HSE06 predicts that defect complex V_O + 2 F near the heterointerface of an amorphous HfO₂ film on amorphous InGaZn₄O₇ (1.0 Å into the amorphous HfO2 from interface 1) (remark: one site in one model; the defect moves or rebonds away from this site; a lower structure may be missing; not checked against measurements) has a binding energy (positive if bound) relative to 2 separate atoms of interstitial F 4.1 Å into the amorphous HfO2 (Fermi level at the VBM of amorphous InGaZn4O7) of 0.18 eV and a binding energy (positive if bound) relative to 2 separate atoms of interstitial F 4.1 Å into the amorphous HfO2 (Fermi level at mid-gap of amorphous InGaZn4O7) of 0.18 eV.